With rVV10, we obtain for Cu substituting for Ge (site 2 of 3) in Ge3Sb2Se3Te3 [Cm] (1 in 9) a near-Fermi-level density of states (DOS, window half-width ≈ 0.4 eV) of 0.266 states/eV per atom.
With r2SCAN+SOC, we obtain for a manganese substitutional on ruthenium (MnRu) in LaRuIrB2 [#119] (11.1% Mn doping) a near-Fermi-level density of states (DOS, window half-width ≈ 0.4 eV) of 0.385 states/eV per atom.
With DFT-LDA, we obtain for a vanadium substitutional on indium in hexagonal Ni3In (25% V doping) (remark: doubtful: the average over energy may be far from the value at the Fermi level itself, and can even change the other way) a near-Fermi-level density of states (DOS, window half-width ≈ 0.4 eV) of 1.074 states/eV per atom.
With DFT (r2SCAN), we obtain for Ga2NAs [#8] a near-Fermi-level density of states (DOS, window half-width ≈ 0.4 eV) of 0.072 states/eV per atom.
With hybrid DFT (HSE06), we obtain for Nb3VRu4 [P4/mmm] a near-Fermi-level density of states (DOS, window half-width ≈ 0.4 eV) of 0.661 states/eV per atom.
With HISS, we obtain for CsCl-type RhIn a near-Fermi-level density of states (DOS, window half-width ≈ 0.4 eV) of 0.382 states/eV per atom.
With optB88-vdW, we obtain for a tin substitutional on gallium (SnGa) in Sc4RuCu2Ga [#166] (sublattice concentration 1/4) a near-Fermi-level density of states (DOS, window half-width ≈ 0.4 eV) of 0.621 states/eV per atom.
With rev-vdW-DF2, we obtain for Sn substituting for Ga (10-fold site) in ScIr2Ga4 [R-3m] (1 in 16) a near-Fermi-level density of states (DOS, window half-width ≈ 0.4 eV) of 0.450 states/eV per atom.